Simulation summary

compound  symmetry  system  method  remark  result  measured
r-BN  R3m  sheet, 3 layers  rSCAN  doubtful  electron affinity 1.15 eV  BN (cubic, F-43m): electron affinity -0.3 eV
wurtzite gallium arsenide  P63mc  (11-20) surface, t_film = 8.0 Å  DFT-PBEsol  -  surface energy 0.60 J/m2  GaAs (zinc-blende, F-43m): surface energy 0.86 J/m² ((110) face)
ordered GaTe0.5Se0.5  R3m  2D sheet, number of layers: 3  revPBE+D3(BJ)  -  hole mass (harmonic mean over directions) 1.226 m_e  -
Ni2PdSi6  Fmmm  -  DFT-r2SCAN  -  lattice constant a 5.398 Å; lattice constant b 5.402 Å; lattice constant c 17.27 Å; density 5.174 g/cm³; mean distance to the nearest neighbour 2.359 Å; mean distance from Pd to its 8 nearest neighbours 2.496 Å  -
AlAsIn2P2  P3m1  (11-20) surface, t_film = 8.3 Å  PET-OMAD-S (machine-learned potential)  -  surface energy 0.65 J/m2  -
Cd3F2Br4  I4/mmm  -  SevenNet-l3i5+D3(BJ) (machine-learned potential)  -  volume 30.8 Å³/atom  -
ZrCl  R-3m  sheet, 3 layers  DFT-r2SCAN  doubtful  density of states within about 0.2 eV of the Fermi level 0.211 states/eV per atom  -
Bi2Ge2Te5  Cm  -  DFT-r2SCAN  doubtful: the k-mesh, or the interpolation on it, may be too coarse  lattice constant a 13.84 Å; lattice constant b 6.074 Å; lattice constant c 9.790 Å; density 6.582 g/cm³; mean distance to the nearest neighbour 2.847 Å; mean distance from Bi to its 6 nearest neighbours 3.159 Å  Bi2Ge2Te5 (trigonal, P-3m1): density 7.244 g/cm³ (calculated from lattice parameters)
VWCN  R3m  (11-20) surface, 7.5 Å film  DFT-PBE  doubtful: it includes the strain energy of another functional's geometry  surface energy 2.26 J/m2  -
ordered Mg0.5Hg0.5Se  R3m  (11-20) surface, t_film = 8.6 Å  r2SCAN+D3(BJ)  -  electron affinity 4.33 eV  -
W2Mo  Fmmm  (001) surface, 20.2 Å film  DFT-PBEsol  -  density of states within about 0.2 eV of the Fermi level 0.621 states/eV per atom  -
ilmenite-type magnesium metagermanate  R-3  (0001) surface, t_film = 18.3 Å  DFT (LDA)  -  ionization potential 5.97 eV  -